Calculated properties

We ran ωB97M-V//r²SCAN+rVV10 on the etch step (*Si)3SiCl + HF(g) → (*Si)2SiClF + *SiH (HF breaking the Si-Si back bond) on Si(111), with one Cl on each top Si atom (1.15 nm² cell) (remark: not checked against measurements) and found that its adsorption energy before reaction (negative if bound) is -0.14 eV. We ran ωB97M-V//r²SCAN+rVV10 on the reaction OH* + MeSO3H → O3SMe* + H2O (surface group's replacement) on silanol-terminated SiO₂(101) in the α-cristobalite structure, αOH = 4.9 OH/nm² (single silanols only) (1.63 nm² simulation cell) (remark: not checked against measurements) and found that its adsorption energy before reaction (negative if bound) is -1.00 eV, its reaction energy (from the separated reactants to the separated products) is -0.31 eV, its reaction energy (from the separated reactants to the separated products, at the best site found) is -0.36 eV, its reaction energy (from the separated reactants to the adsorbed products, before desorption) is -0.83 eV and its desorption energy of the gaseous product is 0.52 eV.